TmPdIn in P-62m by r2SCAN → superconducting gap without 4f moments 0.27 meV, gap spread without 4f moments 41 %, London penetration depth without 4f moments 63 nm, coherence length without 4f moments 200 nm, Sommerfeld coefficient with phonon enhancement 8.5 mJ/(K² mol of formula units), states of both spins at Fermi level 0.74 per eV per atom